First-principles data

L12 TiPd3 (Pm-3m), -1% biaxial strain in the (001) plane by r²SCAN-L → density of states within about 0.2 eV of the Fermi level 0.619 states/eV per atom, mean Fermi velocity 2.034 10⁵ m/s, energy relative to the unstrained cell 2.597 meV/atom, mean in-plane stress, positive in tension -2.678 GPa
BaMgSe2 (P6_3/mmc, No. 194) by HSE12+SOC → bulk modulus 49 GPa
Al2In2NP3 (Amm2, No. 38), -3% biaxial strain in the (001) plane by PBEsol+D3(BJ) → volume 19.1 Å³ per atom
Ge5SiN8 (F-43m) by MN15-L → hole mass (harmonic mean over directions) 0.672 m_e